First-principles data

crystal, symmetry, case, functional, volume per atom [Å^3/atom]
Ti7V, "P-6m2, no. 187", biaxially strained by +2% in the (0001) plane, MACE-MPA-0 (machine-learned potential), 17.2
BaHfO2F2, R3m, at 3 GPa, PET-OMAD-S (machine-learned potential), 14.0
TiW3Co8, "P-4m2, no. 115", -, PBEsol, 11.7
Sb2FeGaO6, "R3, no. 146", -, PBEsol, 12.4